Simulation summary

When the (001) facet of monoclinic YTbLi2Te4 (#10) is calculated with r2SCAN+rVV10, the surface energy is 0.50 J/m².
When the (001) facet of tetragonal Mg12KO10F5 (#123) (another cut) is calculated with r2SCAN, the surface energy is 0.86 J/m².